Computed values

aqueous conversion of [Ti(C6H6NO6)(OH)(H2O)] (distorted octahedral, singlet, ligand bound by 1 amine N and 3 carboxyl O) to [Ti(C6H7NO6)(OH)2] (octahedral, singlet, ligand bound by 1 amine N and 3 carboxyl O, protonated at carboxyl O), balanced by liquid water; ligand, in any protonation state: nitrilotriacetate by PBE0-D3(BJ)/SMD//B3LYP-D4 with no outer waters (remark: not checked against measurements) -> standard free energy change ΔG° at 25 °C 11.7 kJ mol⁻¹
aqueous conversion of [Zn(C3H6NO2)(H2O)4]⁺ (octahedral, singlet, ligand bound by 1 amine N and 1 carboxyl O) to [Zn(C3H6NO2)(H2O)3]⁺ (trigonal bipyramidal, singlet, ligand bound by 1 amine N and 1 carboxyl O), balanced by liquid water; ligand, in any protonation state: β-alaninate by r²SCAN-D4/SMD//B3LYP-D4 with no outer waters (remark: not checked against measurements) -> standard free energy change ΔG° at 25 °C 9.3 kJ mol⁻¹